Crystal	Case	Method	Remark	Molecular adsorption energy (negative if bound) [eV]
a-SiO2 with an OH site density of 4.1 sites/nm²	bis(cyclopentadienyl)nickel adsorbed on a full inhibitor layer of (dimethylamino)trimethylsilane (bound by SiMe3(NMe2) + H* → SiC3H9* + C2H7N; 2.8 per nm²), less one molecule per cell,, cell footprint 1.45 nm²	HSE06-D3(BJ)//r2SCAN+rVV10	not checked against measurements; one patch of a glass that a learned potential made; the slab has a lower form	-0.76
Ru(0001) (clean surface)	bis(N,N'-diisopropylacetamidinato)cobalt adsorbed, cell footprint 1.57 nm²	r2SCAN+rVV10	the adsorbed molecule has a nearly broken bond	-4.34
hydroxylated hexagonal La2O3(0001) (10.0 OH/nm²)	MoCl5 adsorbed on a full inhibitor layer of aniline (bound by aniline + OH* → C6H6N* + H2O; 3.3 per nm²), less one molecule per cell,, cell footprint 1.20 nm²	rev-vdW-DF2//r2SCAN+rVV10	not checked against measurements; the adsorbed precursor is ionized, so this holds only at about one per cell; the slab has a lower form; the surface has many forms, and lower ones may exist	-1.06
unpassivated a-HfO2 slab without adsorbates	bis(ethylcyclopentadienyl)ruthenium adsorbed on a full inhibitor layer of (dimethylamino)trimethylsilane (bound by SiMe3(NMe2) → SiC3H9* + C2H6N*; 0.8 per nm²), cell footprint 1.19 nm²	r2SCAN+rVV10	not checked against measurements; one patch of a glass that a learned potential made	-1.13
bare Cu(111)	(1,3-cyclohexadiene)(methylcyclopentadienyl)iridium adsorbed, 0.88 nm² cell	RPBE//r2SCAN+rVV10	not checked against measurements	0.48
amorphous MoO3 with 4.1 OH per nm² (a model of molybdenum's native oxide), carrying the product of O-H* + Mo(NMe2)4 → O-Mo(NMe2)3* + HNMe2	H2 adsorbed, cell footprint 1.46 nm²	HSE06-D3(BJ)//r2SCAN+rVV10	not checked against measurements; includes a rearrangement of the surface; its electronic state is in doubt; one patch of a glass that a learned potential made; the precursor's own reaction is doubtful	-0.26
W(110) (clean surface)	tetrakis(dimethylamido)hafnium adsorbed on a full inhibitor layer of CF3C2H4SH (bound by CF3C2H4SH → C3H4SF3* + ½ H2; 6.1 per nm²), less one molecule per cell,, cell footprint 1.48 nm²	r2SCAN+rVV10	not checked against measurements; the reference layer relaxed to a lower form	-0.63
Rh(111) (clean surface)	MoOCl4 adsorbed, cell footprint 0.99 nm²	optB88-vdW//r2SCAN+rVV10	not checked against measurements; a lower, reacted state exists; its electronic state is in doubt; r2SCAN+rVV10's magnetism here may be an artefact	-3.22